Simulation summary

wurtzite GaN (P63mc), Fe on Ga's site next to a vacancy of N, charge +2, spin 2, about Cs symmetry, nucleus: Ga with 3 N at 1.87 to 1.88 Å, 3.66 Å from the atom with the most spin
functional: DD-PBE0 on HSE06 geometries
remark: the isotropic part lacks core polarization
isotropic hf interaction constant a of ⁶⁹Ga: 3.84 MHz
axial hyperfine coupling constant b of ⁶⁹Ga (with A∥ = a + 2b): -1.08 MHz